Relaxed structures from a DFT study of the reaction HCN* → CH* + N* on Ir(111) precovered with 3.9 N per nm²

They can include metastable forms and reference structures, such as a clean host or a free molecule. Learned potentials proposed many of the starting structures, and made any amorphous part.

A slab (Ir96N4), relaxed in rev-vdW-DF2 with the first 64 atoms held:
100
Lattice="10.9144 0 0 -5.4572 9.4522 0 0 0 27.5" pbc="T T F"
Ir 1.364 0.788 6
Ir 4.093 0.788 6
Ir 6.822 0.788 6
Ir 9.55 0.788 6
Ir 0 3.151 6
Ir 2.729 3.151 6
Ir 5.457 3.151 6
Ir 8.186 3.151 6
Ir -1.364 5.514 6
Ir 1.364 5.514 6
Ir 4.093 5.514 6
Ir 6.822 5.514 6
Ir -2.729 7.877 6
Ir 0 7.877 6
Ir 2.729 7.877 6
Ir 5.457 7.877 6
Ir 0 0 8.228
Ir 2.729 0 8.228
Ir 5.457 0 8.228
Ir 8.186 0 8.228
Ir -1.364 2.363 8.228
Ir 1.364 2.363 8.228
Ir 4.093 2.363 8.228
Ir 6.822 2.363 8.228
Ir -2.729 4.726 8.228
Ir 0 4.726 8.228
Ir 2.729 4.726 8.228
Ir 5.457 4.726 8.228
Ir -4.093 7.089 8.228
Ir -1.364 7.089 8.228
Ir 1.364 7.089 8.228
Ir 4.093 7.089 8.228
Ir 0 1.575 10.456
Ir 2.729 1.575 10.456
Ir 5.457 1.575 10.456
Ir 8.186 1.575 10.456
Ir -1.364 3.938 10.456
Ir 1.364 3.938 10.456
Ir 4.093 3.938 10.456
Ir 6.822 3.938 10.456
Ir -2.729 6.301 10.456
Ir 0 6.301 10.456
Ir 2.729 6.301 10.456
Ir 5.457 6.301 10.456
Ir -4.093 8.665 10.456
Ir -1.364 8.665 10.456
Ir 1.364 8.665 10.456
Ir 4.093 8.665 10.456
Ir 1.364 0.788 12.684
Ir 4.093 0.788 12.684
Ir 6.822 0.788 12.684
Ir 9.55 0.788 12.684
Ir 0 3.151 12.684
Ir 2.729 3.151 12.684
Ir 5.457 3.151 12.684
Ir 8.186 3.151 12.684
Ir -1.364 5.514 12.684
Ir 1.364 5.514 12.684
Ir 4.093 5.514 12.684
Ir 6.822 5.514 12.684
Ir -2.729 7.877 12.684
Ir 0 7.877 12.684
Ir 2.729 7.877 12.684
Ir 5.457 7.877 12.684
Ir -2.735 9.45 14.847
Ir 0.007 0.001 14.858
Ir -1.354 2.355 14.899
Ir 1.373 2.352 14.918
Ir 4.085 2.361 14.914
Ir 6.824 2.358 14.866
Ir -2.719 4.727 14.887
Ir 0.023 4.736 14.906
Ir 2.724 4.73 14.861
Ir 5.446 4.727 14.885
Ir -4.086 7.112 14.919
Ir -1.359 7.098 14.906
Ir 1.369 7.083 14.858
Ir 4.091 7.081 14.937
Ir -0.007 9.443 14.914
Ir 2.737 9.439 14.917
Ir 2.767 1.587 17.144
Ir 5.524 1.604 17.079
Ir 8.149 1.602 17.07
Ir -1.348 3.945 17.085
Ir 6.83 3.935 17.077
Ir -2.725 6.246 17.083
Ir 5.508 6.267 17.066
Ir -1.347 8.655 17.139
Ir 4.081 8.657 17.138
Ir -0.038 1.641 17.171
Ir 1.339 3.884 17.156
Ir 4.165 3.899 17.157
Ir -0.063 6.295 17.162
Ir 2.768 6.313 17.23
Ir 1.365 8.72 17.16
Ir -4.091 8.601 17.254
N 2.825 0.052 18.311
N 10.82 0.071 18.302
N 2.747 4.599 18.285
N 1.268 7.136 18.292
